DFT results

TiNb2B2 (P4/mbm), (101) surface, 11.5 Å film by mBEEF -> density of states within about 0.2 eV of the Fermi level 0.663 states/eV per atom
hexagonal Sc2Co3Al (P63/mmc) by MACE-MPA-0 (machine-learned potential) -> elastic constant C44 17.28 GPa, Poisson's ratio (Hill average) 0.367, longitudinal speed of sound in a polycrystal 5.382 km/s, transverse speed of sound in a polycrystal 2.470 km/s, elastic Debye temperature 342.1 K
monoclinic Fe2Pt5Pd5 (C2/m), neutral antisite platinum on the palladium sublattice (next to 2 Fe, 5 Pd and 5 Pt), 36-atom cell, from the pure elements by PBEsol -> defect formation energy -0.10 eV
trigonal SrPbTeO6 (P312), neutral native lead interstitial, 27-atom cell, from the pure elements by PBEsol -> defect formation energy 0.53 eV